Computed values

At the r2SCAN meta-GGA level, YVO₄ [I4₁/amd] shows an elastic shear modulus of 53 GPa and a modulus of elasticity in tension of 141 GPa. In the lab, YVO4 (I41/amd) shows a Young's modulus of 133 GPa.
At the HSE06 hybrid DFT level, Zn₂AuAlS₄ [I4̄2m] shows a heat of formation of -0.84 eV per atom.
According to r2SCAN meta-GGA, Ti₅N₂ [C2/c] has a volume of 13.1 Å^3/atom.
At the r2SCAN meta-GGA level, the (221) facet of L12 Fe₃Ni [Pm3̄m] shows a work function of 4.40 eV.
At the Ziman's formula (on r2SCAN's electron-phonon coupling, with PBEsol's spin-orbit correction) level, Th3Pt [Cmcm] shows a relative temperature coefficient of the electron-phonon resistivity, d(ln ρ)/dT, at 300 K of 0.341 % per K.
According to Boltzmann equation in r2SCAN+rVV10, with Na's mass set to 2, NaSnP [P63mc] (temperature: 300, grain: 20, mass of: Na, mass: 2.0) has a coherence fraction κC/(κP + κC) at 300 K from r2SCAN BTE calculations with one element's mass modified of 1.08 %, a Γ_4ph/Γ_total of heat-carrying phonons at 300 K (r2SCAN, BTE, mass of one element changed) of 13.9 %, a phonon mean free path at 50% cumulative lattice thermal conductivity at 300 K (BTE, r2SCAN, one element's mass changed) of 40.0 nm, a lattice thermal conductivity along the a axis at 300 K from the Boltzmann transport equation in r2SCAN with the atomic mass of one element changed of 8.38 W m⁻¹ K⁻¹, a b-axis lattice thermal conductivity at 300 K (BTE, r2SCAN) with the atomic mass of one element changed of 8.38 W m⁻¹ K⁻¹ and a κL along c at 300 K (r2SCAN BTE, mass of one atomic species changed) of 2.71 W m⁻¹ K⁻¹.
At the r2SCAN meta-GGA level, Al2Te3 [Cc] shows an a-axis lattice thermal conductivity at 300 K (r2SCAN, phonon BTE) of 3.10 W m⁻¹ K⁻¹, a κph(300 K) parallel to b from the Peierls–Boltzmann equation at the r²SCAN level of 2.68 W m⁻¹ K⁻¹, a lattice thermal conductivity along the c axis at 300 K (BTE, r2SCAN) of 4.24 W m⁻¹ K⁻¹, a phonon mean free path at 50% cumulative lattice thermal conductivity at 300 K (BTE, r2SCAN) of 72.4 nm, a r2SCAN-BTE orientationally averaged lattice thermal conductivity at 300 K in the isotopically pure limit of 3.35 W m⁻¹ K⁻¹ and a 4ph scattering rate Γ_4ph normalised by the total rate for heat-carrying modes at 300 K (BTE with r2SCAN force constants) of 11.9 %.
According to Boltzmann equation in the hybrid HSE06, Cd₂HfO₄ [C2/m] (temperature: 300) has a mean phonon thermal conductivity at 300 K from Boltzmann transport with the HSE06 hybrid functional of 6.96 W m⁻¹ K⁻¹, a lattice thermal conductivity along the least conductive direction at 300 K (BTE, HSE06) of 3.57 W m⁻¹ K⁻¹, a HSE06 Boltzmann-transport lattice thermal conductivity anisotropy (highest/lowest direction) at 300 K of 2.74, an average phonon broadening relative to mode frequency at 300 K from the BTE with the HSE06 hybrid functional of 3.05 % and a relative coherence contribution to the lattice thermal conductivity at 300 K (BTE, HSE06) of 4.22 %.